When C12H15NO4 in P-1 is calculated with r²SCAN+rVV10, the field gradient Vzz (N) is -1.87 ×10²¹ V/m², the field gradient's asymmetry (N) is 0.96, the quadrupole coupling size (N) is 0.925 MHz and the highest NQR line (N) is 0.915 MHz. When Cd1 Cl5 K2 Tl1 in #71 is calculated with r²SCAN+rVV10, the field gradient Vzz (K) is -1.46 ×10²¹ V/m², the field gradient's asymmetry (K) is 0.23, the quadrupole coupling size (K) is 2.13 MHz, the highest NQR line (K) is 1.07 MHz, the field gradient Vzz (Tl) is 3.72 ×10²¹ V/m² and the field gradient's asymmetry (Tl) is 0.63. When NiNb2Te2O10 in P-1 is calculated with r²SCAN+U, the field gradient Vzz (Ni) is 5.09 ×10²¹ V/m², the field gradient's asymmetry (Ni) is 0.39, the quadrupole coupling size (Ni) is 19.9 MHz, the highest NQR line (Ni) is 10.2 MHz, the field gradient Vzz (Nb) is -7.92 ×10²¹ V/m² and the field gradient's asymmetry (Nb) is 0.72. We ran r2SCAN meta-GGA on In1 O3 Si1 in #162 and found that its field gradient Vzz (In) is -18.9 ×10²¹ V/m², its field gradient's asymmetry (In) is 0.00, its quadrupole coupling size (In) is 352 MHz, its highest NQR line (In) is 58.7 MHz, its field gradient Vzz (Si) is 0.47 ×10²¹ V/m² and its field gradient's asymmetry (Si) is 0.00. When Cl6 K2 Mo1 in #12 is calculated with r²SCAN+U+rVV10, the field gradient Vzz (K) is -0.29 ×10²¹ V/m², the field gradient's asymmetry (K) is 0.61, the quadrupole coupling size (K) is 0.427 MHz, the highest NQR line (K) is 0.226 MHz, the field gradient Vzz (Mo) is -14.3 ×10²¹ V/m² and the field gradient's asymmetry (Mo) is 0.63. When Cu2 Hf3 Ni1 Zn3 in #189 is calculated with r2SCAN meta-GGA, the field gradient Vzz (Zn) is -1.58 ×10²¹ V/m², the field gradient's asymmetry (Zn) is 0.06, the quadrupole coupling size (Zn) is 4.66 MHz and the highest NQR line (Zn) is 1.40 MHz. When La2 Mg3 Zn1 in #166 is calculated with r2SCAN meta-GGA, the field gradient Vzz (La) is -4.04 ×10²¹ V/m², the field gradient's asymmetry (La) is 0.00, the quadrupole coupling size (La) is 20.1 MHz, the highest NQR line (La) is 4.31 MHz, the field gradient Vzz (Mg) is 0.81 ×10²¹ V/m² and the field gradient's asymmetry (Mg) is 0.19. We ran r2SCAN meta-GGA on Co1 Pt2 Zr5 in #55 and found that its field gradient Vzz (Co) is -6.82 ×10²¹ V/m², its field gradient's asymmetry (Co) is 0.53, its quadrupole coupling size (Co) is 69.3 MHz and its highest NQR line (Co) is 14.4 MHz. When Cu2 Na2 Se1 Te1 in #187 is calculated with r2SCAN meta-GGA, the field gradient Vzz (Se) is -14.2 ×10²¹ V/m² and the field gradient's asymmetry (Se) is 0.00. We ran r²SCAN+rVV10 on Cl3 P1 Zn3 in #6 and found that its field gradient Vzz (P) is -1.92 ×10²¹ V/m² and its field gradient's asymmetry (P) is 0.57. When TlZnSnCl5 in C2/c is calculated with r²SCAN+rVV10, the field gradient Vzz (Tl) is 12.5 ×10²¹ V/m², the field gradient's asymmetry (Tl) is 0.43, the field gradient Vzz (Zn) is -1.41 ×10²¹ V/m², the field gradient's asymmetry (Zn) is 0.65, the quadrupole coupling size (Zn) is 4.16 MHz and the highest NQR line (Zn) is 1.17 MHz. We ran r²SCAN+rVV10 on Cs2SiTe2Se in C2/m and found that its field gradient Vzz (Si) is -2.75 ×10²¹ V/m², its field gradient's asymmetry (Si) is 0.73, its field gradient Vzz (Se) is -30.7 ×10²¹ V/m² and its field gradient's asymmetry (Se) is 0.47. We ran r2SCAN meta-GGA on N3 Sn1 Zr4 in #194 and found that its field gradient Vzz (Sn) is -27.8 ×10²¹ V/m² and its field gradient's asymmetry (Sn) is 0.00. We ran r2SCAN meta-GGA on Hf3 Sb2 Zr2 in #12 and found that its field gradient Vzz (Zr) is 6.17 ×10²¹ V/m², its field gradient's asymmetry (Zr) is 0.58, its quadrupole coupling size (Zr) is 26.3 MHz, its highest NQR line (Zr) is 7.45 MHz, its field gradient Vzz (Sb) is 8.20 ×10²¹ V/m² and its field gradient's asymmetry (Sb) is 0.47. We ran r2SCAN meta-GGA on Fr2 O12 Te3 U1 in #166 and found that its field gradient Vzz (Fr) is -4.95 ×10²¹ V/m², its field gradient's asymmetry (Fr) is 0.00, its field gradient Vzz (Te) is -10.8 ×10²¹ V/m² and its field gradient's asymmetry (Te) is 0.59. When Ag1 Bi5 S8 in #216 is calculated with r²SCAN+rVV10, the field gradient Vzz (Ag) is 0.00 ×10²¹ V/m². When Bi1 In4 Sn1 in #51 is calculated with r2SCAN meta-GGA, the field gradient Vzz (Sn) is -15.8 ×10²¹ V/m², the field gradient's asymmetry (Sn) is 0.34, the field gradient Vzz (Bi) is -26.4 ×10²¹ V/m², the field gradient's asymmetry (Bi) is 0.40, the quadrupole coupling size (Bi) is 270 MHz and the highest NQR line (Bi) is 44.4 MHz. We ran r2SCAN meta-GGA on MnRu3 in Pmmn and found that its field gradient Vzz (Mn) is -0.54 ×10²¹ V/m², its field gradient's asymmetry (Mn) is 0.68, its quadrupole coupling size (Mn) is 4.31 MHz and its highest NQR line (Mn) is 1.20 MHz. We ran r²SCAN+U on Am2 Cu1 O14 S2 Te2 in #2 and found that its field gradient Vzz (Cu) is -17.9 ×10²¹ V/m², its field gradient's asymmetry (Cu) is 0.24, its quadrupole coupling size (Cu) is 95.3 MHz, its highest NQR line (Cu) is 48.1 MHz, its field gradient Vzz (Te) is -48.2 ×10²¹ V/m² and its field gradient's asymmetry (Te) is 0.16. We ran r2SCAN meta-GGA on LaCuGaAl2 in Imm2 and found that its field gradient Vzz (La) is 6.05 ×10²¹ V/m², its field gradient's asymmetry (La) is 0.07, its quadrupole coupling size (La) is 30.2 MHz, its highest NQR line (La) is 6.46 MHz, its field gradient Vzz (Cu) is -0.28 ×10²¹ V/m² and its field gradient's asymmetry (Cu) is 0.36. When Al1 Cd1 Ga1 S3 Te1 in #1 is calculated with r²SCAN+rVV10, the field gradient Vzz (Cd) is -4.04 ×10²¹ V/m², the field gradient's asymmetry (Cd) is 0.98, the field gradient Vzz (Ga) is 0.90 ×10²¹ V/m², the field gradient's asymmetry (Ga) is 0.80, the quadrupole coupling size (Ga) is 3.71 MHz and the highest NQR line (Ga) is 2.04 MHz. When Ag2 La2 O2 Se1 Te1 in #99 is calculated with r2SCAN meta-GGA, the field gradient Vzz (Te) is 20.6 ×10²¹ V/m², the field gradient's asymmetry (Te) is 0.00, the field gradient Vzz (Se) is 6.80 ×10²¹ V/m² and the field gradient's asymmetry (Se) is 0.00. When Al1 Nb6 Sb1 in #200 is calculated with r2SCAN meta-GGA, the field gradient Vzz (Nb) is 8.82 ×10²¹ V/m², the field gradient's asymmetry (Nb) is 0.86, the quadrupole coupling size (Nb) is 68.2 MHz, the highest NQR line (Nb) is 10.7 MHz, the field gradient Vzz (Al) is 0.00 ×10²¹ V/m² and the field gradient Vzz (Sb) is 0.00 ×10²¹ V/m². When B1 Fe1 Nb1 in #62 is calculated with r2SCAN meta-GGA, the field gradient Vzz (Nb) is 1.74 ×10²¹ V/m², the field gradient's asymmetry (Nb) is 0.58, the quadrupole coupling size (Nb) is 13.5 MHz, the highest NQR line (Nb) is 2.19 MHz, the field gradient Vzz (Fe) is 1.59 ×10²¹ V/m² and the field gradient's asymmetry (Fe) is 0.53.